DFT results

HSE06@PBE gives MgCdSSe [P3m1] a calculated VBM–CBM gap of 2.2 eV. GGA-PBEsol gives Ag2CuSn [P21/m] (+2.4% biaxial strain in the (001) plane) a calculated VBM–CBM gap of 0.0 eV.